DFT results

Task: estimate the r²SCAN+U+rVV10 result for Rb3Fe4Cl12 [R-3, No. 148].
Answer: magnetization M 0.00 μB per atom

Q: What does DFT-PBE give for Hf4B2O11 [C2, No. 5]?
A: The magnetization M is 0.00 μB per atom.

Q: What does r²SCANh give for KAlTiO4 [R3]?
A: The magnetization M is 0.00 μB per atom.

Task: estimate the LAK result for hexagonal Li3P.
Answer: magnetization M 0.00 μB per atom

Q: What does DFT-r2SCAN give for Sc6ZnGaO2 [Fm-3m]?
A: The magnetization M is 0.00 μB per atom.

Task: estimate the DFT-r2SCAN result for Li2GeSi [P4/mmm, No. 123].
Answer: magnetization M 0.00 μB per atom

Q: What does DFT-r2SCAN give for CoSi [Pnma, No. 62]?
A: The magnetization M is 0.00 μB per atom.

Task: estimate the DFT-r2SCAN result for LiAlH4 [I-4, No. 82].
Answer: magnetization M 0.00 μB per atom

Q: What does r²SCAN+rVV10 give for AcSn2Br7 [P21/m]?
A: The magnetization M is 0.00 μB per atom.

Task: estimate the DFT-r2SCAN result for EuAuSi [I41md].
Answer: magnetization M 0.00 μB per atom

Task: estimate the DFT-PBE result for TiN [P63/mmc, No. 194].
Answer: magnetization M 0.00 μB per atom

Task: estimate the r²SCAN+rVV10 result for AgAuS [Pbcm, No. 57].
Answer: magnetization M 0.00 μB per atom

Task: estimate the r²SCAN+rVV10 result for K2TlBiF6 [P21, No. 4].
Answer: magnetization M 0.00 μB per atom

Task: estimate the DFT-r2SCAN result for ZrNbB4 [Immm].
Answer: magnetization M 0.00 μB per atom

Q: What does DFT-PBE give for ScHfRhPt [F-43m, No. 216]?
A: The magnetization M is 0.00 μB per atom.

Q: What does r²SCAN+rVV10 give for BiMnSe2Br [C2/m, No. 12]?
A: The magnetization M is 0.00 μB per atom.